compound; space group; system; functional; remark; result; expt.
AgCdPS4; I-4; -; evGW0@r2SCAN; -; calculated smallest direct gap 3.896 eV; -
GeZnO2; P4mm; -; rev-vdW-DF2; -; formation energy -1.16 eV per atom; -
monoclinic CaSi2O5; -; -; AK13; doubtful; hole mass (harmonic mean over directions) 2.980 m_e; -
CsPbGeO3F; P-6m2; -; SevenNet-l3i5 (machine-learned potential); -; formation energy -1.60 eV per atom; -
KMg3CdP3; Pmm2; -; LDA; -; mean electron effective mass 0.40 electron masses; -
MnAuNiAl; Pmmm; -; HISS; "not the ground state; doubtful: it relaxed to a cell whose proportions differ from the given one's by over 8%"; "density of states within about 0.2 eV of the Fermi level 0.236 states/eV per atom; spin polarisation near the Fermi level -10.96 %; largest spin moment on one atom 4.383 μB"; -
Zr2TiMo9; Immm; -; HSEsol; -; calculated band gap 0.00 eV; -
IrAsTe; Pca21; ε_[010] = -1.5%, uniaxial; r2SCANh; -; median energy of the optical transitions 4.439 eV; -
21H-SiC; P3m1; -1.5% biaxial strain in the (0001) plane; PBEsol; -; "lowest optical phonon at the zone centre (negative if imaginary) 43.82 cm⁻¹; mean electronic relative permittivity 7.112; long-wavelength refractive index (mean over directions) 2.667; birefringence (extraordinary less ordinary index) 0.066"; "unstrained SiC (phase not stated): electronic permittivity 6.7 (approximate); unstrained SiC (α (4H or 6H)): size of the birefringence 0.043 (single crystal, at 589 nm); unstrained SiC (α, wurtzite, P63mc): refractive index 2.65 (300 K)"
TaMoCo5Pt; P4/mmm; -; MACE-MPA-0 (machine-learned potential); without LO-TO splitting; highest zone-center phonon frequency 248 cm⁻¹; -
Fe6CoPt2Rh; P4mm; -; PBEsol; -; "density of states within about 0.2 eV of the Fermi level 0.970 states/eV per atom; spin polarisation near the Fermi level -15.65 %; largest spin moment on one atom 2.932 μB"; -
Y2Au3Si; Pmm2; (100) plane strained biaxially by +1.5%; MACE-MPA-0 (machine-learned potential); -; "energy relative to the unstrained cell 5.918 meV/atom; mean in-plane stress, positive in tension 2.930 GPa"; -
Rb5CuAs2; R-3m; -; PBEsol; -; volume 33.8 Å³ per atom; -
NbTaGe; I4/mmm; -; r2SCAN; -; volume 17.3 Å³ per atom; -
WNb; Cmmm; -; vdW-DF-cx; -; "density of states within about 0.2 eV of the Fermi level 0.603 states/eV per atom; mean Fermi velocity 7.775 10⁵ m/s; energy relative to the Cmme structure -15.52 meV/atom"; -
delta-Al3Ni2; P-3m1; -; HSE12; -; calculated band gap 0.00 eV; -
Mg4Pd3Au; R-3m; -; rMS-RPBEl; doubtful: it includes the strain energy of another functional's geometry; formation energy -0.70 eV per atom; -
Mg2SiO4; P-3m1; ε_[1-100] = -1.5%, uniaxial; PBEsol; -; "onset of strong absorption (10 per μm) 5.941 eV; reflectance at 589 nm 7.287 %; refractive index at 589 nm 1.740; extinction coefficient at 589 nm 0.000; refractive index at 193 nm 2.002; extinction coefficient at 193 nm 0.193"; unstrained Mg2SiO4 (olivine): refractive index 1.651 (at 589 nm, mean index)
Sc3FeIn; Pm-3m; -; PET-OMat-S (machine-learned potential); -; "shear modulus (Hill average) 23.30 GPa; Young's modulus (Hill average) 62.34 GPa; elastic constant C11 102.6 GPa; elastic constant C12 44.85 GPa; elastic constant C44 20.16 GPa; Poisson's ratio (Hill average) 0.338"; -
CdAlF5; Immm; at the lattice parameters of CuAlF5; r2SCAN; -; median energy of the optical transitions 17.50 eV; -
Cu2CoCrO4; P-3m1; magnetic ordering: UUD; LDA+U; -; "largest spin moment on one atom 2.481 μB; energy relative to the parallel start 0.086 meV per Cr atom"; -
Ti5Co4Al; P4/mmm; -; r2SCAN+rVV10; -; formation energy -0.42 eV per atom; -
La2Fe17; R-3m; -; PBEsol; -; volume 12.9 Å³ per atom; -
Pt2Cu2Ga; R-3m; -; PET-OMat-S (machine-learned potential); -; lowest optical phonon at the zone centre (negative if imaginary) 44.22 cm⁻¹; -
HgMg4Se2Te3; R3m; -; SOGGA; -; hole mass (harmonic mean over directions) 0.229 m_e; -
L10 AuCu; P4/mmm; -; r2SCAN; -; density of states within about 0.2 eV of the Fermi level 0.289 states/eV per atom; -
Y2Ni3MnGe4; P-4m2; -; PBEsol; -; formation energy -0.69 eV per atom; -
NbO2; Fm-3m; -; HSE06; doubtful: a missing or small moment may come from starting with too little spin, or none; "density of states within about 0.2 eV of the Fermi level 0.855 states/eV per atom; mean Fermi velocity 2.429 10⁵ m/s; energy relative to the I41/a structure 352.2 meV/atom"; -
Pt4PdNi5; P4/mmm; -; LDA; -; volume 12.4 Å³ per atom; -
La4RuZn3; Pmm2; -; PBEsol; -; formation energy -0.23 eV per atom; -
MoSnS4; Pmmn; -; LDA; -; volume 19.3 Å³ per atom; -
RbLaSe2; R-3m; at the lattice parameters of RbLaS2; PBEsol; -; elastic Debye temperature 230.5 K; -